formula, symmetry, system, functional, ¹⁷O isotropic hyperfine coupling constant [MHz], anisotropic part b of the ¹⁷O hyperfine interaction (A∥ = a_iso + 2b) [MHz], oxygen-17 quadrupole coupling constant (QCC) [MHz], spin density integrated over the atom's Voronoi cell [electrons]
cubic Y2O3, Ia-3, "Al on Y's site, charge -1, spin 1/2, on the Y site with 6 O at a mean 2.28 Å, about C1 symmetry, nucleus: O with 4 Y at 2.22 to 2.31 Å, 4.2 Å from the atom with the most spin", DD-PBE0 on HSE06 geometries, -18.3, -3.64, -0.97, 0.069